First-principles data

| compound | symmetry | system | functional | vacuum work function [eV] |
|---|---|---|---|---|
| Cu3Ga | P63/mmc | (0001) surface, 6.4 Å film | r²SCAN | 4.79 |